PBEsol run on V3WCN2 (Imm2) finished: reflectance (589 nm) = 64.18 %, optical constant n at 589 nm = 3.344, extinction coefficient at 589 nm = 4.298, optical constant n at 193 nm = 1.680, extinction coefficient at 193 nm = 2.043
HSE06 run on tetragonal CuPd₂Al (P4/mmm) finished: B_0 = 162 GPa
r2SCAN run on hexagonal AlPtV (P6₃/mmc), ferromagnetic (remark: doubtful) finished: magnetic moment = 0.76 μB/atom
HSE12 run on Lu3ScGe4 (Cm), +2% biaxial strain in the (010) plane, other dimensions held finished: computed electronic band gap = 0.00 eV